We ran B3LYP-D4/C-PCM on the third TS of the aqueous AlCl2(H2O)-NH2 + H3PO4 reaction (Al-N bond-breaking pathway, cluster model of AlN) (3 further explicit waters, etchant at 1 mol/L, a path on which the metal first binds the new group; at this point: Al-N breaks and H transfer) and found that its r(Al–N_leaving) is 2.855 Å and its magnitude of the imaginary frequency ν‡ is 186 cm-1.